First-principles data

La3Au3Sb4 [I-43d] by HSE06 + SOC → undoped Seebeck coefficient (600 K) -378 μV/K, undoped Seebeck coefficient (900 K) -298 μV/K
In2Ca3As4 [Pnnm, orthorhombic] by r2SCAN + SOC (remark: The undoped crystal's own electrons and holes change the coefficient by 10 μV/K or more up to 10¹⁸ per cm³ at 900 K, and the second set's often at heavier doping and lower temperature too. Those values hang on the gap, and on giving electrons and holes the same relaxation time. r2SCAN usually makes a gap too narrow. HSE06 gives these bands a gap of 0.82 eV) → undoped Seebeck coefficient (c, 300 K) -836 μV/K, undoped Seebeck coefficient (c, 600 K) -497 μV/K, undoped Seebeck coefficient (c, 900 K) -398 μV/K
ScSbSe3 [P2_1/m, monoclinic] by HSE06 + SOC → undoped Seebeck coefficient (best conducting, 600 K) -521 μV/K, undoped Seebeck coefficient (best conducting, 900 K) -315 μV/K, undoped Seebeck coefficient (second, 600 K) 398 μV/K, undoped Seebeck coefficient (second, 900 K) 301 μV/K, undoped Seebeck coefficient (third, 600 K) 940 μV/K, undoped Seebeck coefficient (third, 900 K) 650 μV/K
Ag2SrF8 [I422, tetragonal] by r2SCAN + SOC → undoped Seebeck coefficient (900 K) 451 μV/K
MoSeS [P-6m2, hexagonal] by r2SCAN + SOC (remark: The undoped crystal's own electrons and holes change the coefficient by 10 μV/K or more up to 10¹⁸ per cm³ at 600 K and up to 10¹⁹ at 900 K, and the second set's often at heavier doping and lower temperature too. Those values hang on the gap, and on giving electrons and holes the same relaxation time. r2SCAN usually makes a gap too narrow. HSE06 gives these bands a gap of 0.97 eV) → undoped Seebeck coefficient (600 K) -98 μV/K, undoped Seebeck coefficient (900 K) -66 μV/K
TiBa2Se3S [Immm, orthorhombic] by r2SCAN + SOC (remark: The undoped crystal's own electrons and holes change the coefficient by 10 μV/K or more up to 10²⁰ per cm³ at 300 K, up to 10²⁰ at 600 K and up to 10²¹ at 900 K, and the second set's often at heavier doping and lower temperature too. Those values, of which some even have their sign reversed, hang on the gap, and on giving electrons and holes the same relaxation time. r2SCAN usually makes a gap too narrow. HSE06 gives these bands a gap of 0.36 eV) → undoped Seebeck coefficient (300 K) -51 μV/K, undoped Seebeck coefficient (600 K) -27 μV/K, undoped Seebeck coefficient (900 K) -20 μV/K
InSiTe3 [C2/m, monoclinic] by HSE06 + SOC → undoped Seebeck coefficient (600 K) 49 μV/K, undoped Seebeck coefficient (900 K) -70 μV/K
TmTlSe2 [R-3m, rhombohedral] by r2SCAN + SOC → undoped Seebeck coefficient (900 K) 336 μV/K
MoYB4 [Pbam, orthorhombic] by HSE06 + SOC → undoped Seebeck coefficient (a, 300 K) -296 μV/K, undoped Seebeck coefficient (a, 600 K) -241 μV/K, undoped Seebeck coefficient (a, 900 K) -195 μV/K, undoped Seebeck coefficient (b, 300 K) -666 μV/K, undoped Seebeck coefficient (b, 600 K) -441 μV/K, undoped Seebeck coefficient (b, 900 K) -322 μV/K
Al3Mo [C2/m, monoclinic] by HSE06 + SOC → undoped Seebeck coefficient (300 K) -108 μV/K, undoped Seebeck coefficient (600 K) -97 μV/K, undoped Seebeck coefficient (900 K) -108 μV/K
SrGa2Te4 [Cccm] by r2SCAN + SOC (remark: The undoped crystal's own electrons and holes change the coefficient by 10 μV/K or more up to 10¹⁸ per cm³ at 600 K and up to 10¹⁹ at 900 K, and the second set's often at heavier doping and lower temperature too. Those values, of which some even have their sign reversed, hang on the gap, and on giving electrons and holes the same relaxation time. r2SCAN usually makes a gap too narrow. HSE06 gives these bands a gap of 0.85 eV) → undoped Seebeck coefficient (300 K) -349 μV/K, undoped Seebeck coefficient (600 K) -230 μV/K, undoped Seebeck coefficient (900 K) -172 μV/K
monoclinic InSe [C2/m] by HSE06 + SOC → undoped Seebeck coefficient (best conducting, 900 K) -201 μV/K, undoped Seebeck coefficient (second, 900 K) -145 μV/K, undoped Seebeck coefficient (third, 900 K) -294 μV/K
Zn2CaP2 [P-3m1, trigonal] by r2SCAN + SOC (remark: The undoped crystal's own electrons and holes change the coefficient by 10 μV/K or more up to 10¹⁸ per cm³ at 900 K, and the second set's often at heavier doping and lower temperature too. Those values hang on the gap, and on giving electrons and holes the same relaxation time. r2SCAN usually makes a gap too narrow. HSE06 gives these bands a gap of 1.51 eV) → undoped Seebeck coefficient (600 K) -148 μV/K, undoped Seebeck coefficient (900 K) -114 μV/K
PtCs2 [P6_3/mmc, hexagonal] by r2SCAN + SOC (remark: The undoped crystal's own electrons and holes change the coefficient by 10 μV/K or more up to 10¹⁸ per cm³ at 900 K, and the second set's often at heavier doping and lower temperature too. Those values hang on the gap, and on giving electrons and holes the same relaxation time. HSE06 gives these bands a gap of 2.17 eV; The holes are so heavy that they may hop rather than move in bands, which the calculation assumes) → undoped Seebeck coefficient (a, 900 K) -865 μV/K, undoped Seebeck coefficient (c, 900 K) -918 μV/K
W3MoTe2Se6 [P-6m2] by r2SCAN + SOC (remark: The undoped crystal's own electrons and holes change the coefficient by 10 μV/K or more up to 10¹⁸ per cm³ at 600 K and up to 10¹⁹ at 900 K, and the second set's often at heavier doping and lower temperature too. Those values, of which some even have their sign reversed, hang on the gap, and on giving electrons and holes the same relaxation time. r2SCAN usually makes a gap too narrow. HSE06 gives these bands a gap of 1.08 eV) → undoped Seebeck coefficient (600 K) -323 μV/K, undoped Seebeck coefficient (900 K) -268 μV/K
MgCaBaAsP [Cmc2_1, orthorhombic] by HSE06 + SOC → undoped Seebeck coefficient (600 K) -247 μV/K, undoped Seebeck coefficient (900 K) -202 μV/K
CaBi2O4 [Imma] by r2SCAN + SOC → undoped Seebeck coefficient (900 K) -118 μV/K
Sr3As4 [Fdd2] by r2SCAN + SOC (remark: The undoped crystal's own electrons and holes change the coefficient by 10 μV/K or more up to 10¹⁸ per cm³ at 600 K and up to 10¹⁹ at 900 K, and the second set's often at heavier doping and lower temperature too. Those values, of which some even have their sign reversed, hang on the gap, and on giving electrons and holes the same relaxation time. r2SCAN usually makes a gap too narrow. HSE06 gives these bands a gap of 1.12 eV) → undoped Seebeck coefficient (a, 600 K) -432 μV/K, undoped Seebeck coefficient (a, 900 K) -297 μV/K, undoped Seebeck coefficient (b, 600 K) -570 μV/K, undoped Seebeck coefficient (b, 900 K) -449 μV/K, undoped Seebeck coefficient (c, 600 K) -256 μV/K, undoped Seebeck coefficient (c, 900 K) -218 μV/K
SnAuAs [C2, monoclinic] by HSE06 + SOC → undoped Seebeck coefficient (third, 300 K) -131 μV/K, undoped Seebeck coefficient (third, 600 K) -166 μV/K, undoped Seebeck coefficient (third, 900 K) -156 μV/K
CdZnSi2As4 [I-4] by r2SCAN + SOC → undoped Seebeck coefficient (a, 900 K) -399 μV/K, undoped Seebeck coefficient (c, 900 K) -263 μV/K
MoTe2 [P-6m2] by HSE06 + SOC → undoped Seebeck coefficient (600 K) -213 μV/K, undoped Seebeck coefficient (900 K) -187 μV/K
orthorhombic perovskite ZrBaS3 by r2SCAN + SOC (remark: The undoped crystal's own electrons and holes change the coefficient by 10 μV/K or more up to 10¹⁸ per cm³ at 900 K, and the second set's often at heavier doping and lower temperature too. Those values hang on the gap, and on giving electrons and holes the same relaxation time. r2SCAN usually makes a gap too narrow. HSE06 gives these bands a gap of 1.75 eV) → undoped Seebeck coefficient (900 K) -607 μV/K
Sn2K2O3 [I2_13, cubic] by r2SCAN + SOC → undoped Seebeck coefficient (900 K) 403 μV/K
In2Se3 [Cc, monoclinic] by HSE06 + SOC → undoped Seebeck coefficient (900 K) -597 μV/K
cobaltite (CoAsS) by r2SCAN + SOC (remark: The undoped crystal's own electrons and holes change the coefficient by 10 μV/K or more up to 10¹⁸ per cm³ at 900 K, and the second set's often at heavier doping and lower temperature too. Those values hang on the gap, and on giving electrons and holes the same relaxation time. r2SCAN usually makes a gap too narrow. HSE06 gives these bands a gap of 1.73 eV) → undoped Seebeck coefficient (a, 600 K) 468 μV/K, undoped Seebeck coefficient (a, 900 K) 175 μV/K, undoped Seebeck coefficient (b, 600 K) 394 μV/K, undoped Seebeck coefficient (b, 900 K) 116 μV/K, undoped Seebeck coefficient (c, 600 K) 395 μV/K, undoped Seebeck coefficient (c, 900 K) 102 μV/K
pyrargyrite Ag3SbS3 by HSE06 + SOC → undoped Seebeck coefficient (900 K) -14 μV/K
CaBe2P2 [P-3m1] by HSE06 + SOC → undoped Seebeck coefficient (900 K) -31 μV/K
ZnCaSrSbP [Cmc2_1, orthorhombic] by HSE06 + SOC → undoped Seebeck coefficient (a, 300 K) 696 μV/K, undoped Seebeck coefficient (a, 600 K) 370 μV/K, undoped Seebeck coefficient (a, 900 K) 263 μV/K, undoped Seebeck coefficient (b, 300 K) 442 μV/K, undoped Seebeck coefficient (b, 600 K) 326 μV/K, undoped Seebeck coefficient (b, 900 K) 264 μV/K
CdZn2O3 [Cc] by r2SCAN + SOC (remark: The undoped crystal's own electrons and holes change the coefficient by 10 μV/K or more up to 10¹⁸ per cm³ at 600 K and up to 10¹⁹ at 900 K, and the second set's often at heavier doping and lower temperature too. Those values, of which some even have their sign reversed, hang on the gap, and on giving electrons and holes the same relaxation time. r2SCAN usually makes a gap too narrow. HSE06 gives these bands a gap of 1.72 eV) → undoped Seebeck coefficient (300 K) -802 μV/K, undoped Seebeck coefficient (600 K) -367 μV/K, undoped Seebeck coefficient (900 K) -234 μV/K
NbS3-I [P-1, triclinic] by r2SCAN + SOC (remark: The undoped crystal's own electrons and holes change the coefficient by 10 μV/K or more up to 10¹⁹ per cm³ at 600 K and up to 10²⁰ at 900 K, and the second set's often at heavier doping and lower temperature too. Those values, of which some even have their sign reversed, hang on the gap, and on giving electrons and holes the same relaxation time. r2SCAN usually makes a gap too narrow. HSE06 gives these bands a gap of 1.09 eV) → undoped Seebeck coefficient (300 K) -438 μV/K, undoped Seebeck coefficient (600 K) -286 μV/K, undoped Seebeck coefficient (900 K) -244 μV/K
Au3P11 [Cm, monoclinic] by HSE06 + SOC → undoped Seebeck coefficient (600 K) 221 μV/K, undoped Seebeck coefficient (900 K) 168 μV/K
SnAg2TeS2 [Cmc2_1, orthorhombic] by r2SCAN + SOC (remark: The undoped crystal's own electrons and holes change the coefficient by 10 μV/K or more up to 10¹⁸ per cm³ at 600 K and up to 10¹⁹ at 900 K, and the second set's often at heavier doping and lower temperature too. Those values, of which some even have their sign reversed, hang on the gap, and on giving electrons and holes the same relaxation time. r2SCAN usually makes a gap too narrow. HSE06 gives these bands a gap of 1.06 eV) → undoped Seebeck coefficient (c, 300 K) -629 μV/K, undoped Seebeck coefficient (c, 600 K) -298 μV/K, undoped Seebeck coefficient (c, 900 K) -187 μV/K